Simulation summary

## magnesium hexafluorotitanate (MgTiF6) (R-3, No. 148)
r2SCAN results
average frequency weighted by the Mg partial VDOS: 338 cm-1
average frequency weighted by the Ti partial VDOS: 375 cm-1
average frequency weighted by the F partial VDOS: 303 cm-1